Simulation summary

Calculations on LaOScSe<sub>2</sub> (P2<sub>1</sub>/m) with r²SCAN yield an electronic permittivity by r2SCAN of 6.49.